First-principles data

[ωB97M-V//ωB97X-D3(BJ)] reaction GeH3Br(g) → GeH3(g) + Br(g) (remark: not checked against measurements): D_0 = 3.42 eV
[DD-PBE0 on HSE06 geometries] 4H-SiC, vacancy-H pair (V_{C}–H_{i}), 4H polytype, charge 0, spin 1/2, on the quasi-cubic site of C, about Cs symmetry, nucleus: Si with 4 C at 1.88 to 1.91 Å, 6.25 Å from the atom with the most spin (remark: the isotropic part lacks core polarization): A_iso(²⁹Si) = -16.8 MHz, A_dip(²⁹Si) (A∥ = A_iso + 2A_dip) = -1.95 MHz
[r2SCAN+rVV10] tetragonal P4mm PbTiO3(001) slab between two TiN(001) contacts held at the same potential, 17 cation planes thick, ending in TiO2, rock-salt TiN strained to fit the film, abrupt single-domain model, planes counted from the interface that the polarization points away from (remark: not checked against measurements; the electrode is strained by up to 8.1%): DOS(E_F) of cation plane 7 = 0.25 per eV per cation, DOS(E_F) of cation plane 8 = 0.0035 per eV per cation, DOS(E_F) of cation plane 9 = 0.34 per eV per cation, DOS(E_F) of cation plane 10 = 0.0049 per eV per cation, DOS(E_F) of cation plane 11 = 0.50 per eV per cation, DOS(E_F) of cation plane 12 = 0.0060 per eV per cation
[HISS] β-Si3N4, Nb atom occupying a Si lattice site, spin state with total moment 2 μB for defect charge -1 and 1 μB for defect charge -2 (remark: such values missed their lab check): vertical electron photoionization energy of the defect in charge state -2 = 1.97 eV, vertical optical emission energy, defect to valence band, charge -2 before capture = 4.66 eV